| Crystal | Case | Theory | Remark | Mean length of the stretching bonds [Å] |
|---|---|---|---|---|
| α-cristobalite SiO2(101) surface with 4.9 single silanol groups per nm² | band of the B-O stretch of O bonded to B and Si (one mode per cell) at the reacting site after the step O-SiMe3* + BCl3 → O-BCl2* + SiMe3Cl (earlier: SiMe3(NMe2) binds at O-H and loses NMe2 as HNMe2), 1.6 nm² surface cell | rev-vdW-DF2 | the product may have lower forms | 1.328 |